Computed values

r2SCAN + SOC gives KAs2F7 [P21/c] a r2SCAN gap with the coupling of 5.39 eV. r2SCAN + SOC gives UTa$_{2}$O$_{8}$ [C2/m, #12] a r2SCAN gap with the coupling of 2.20 eV.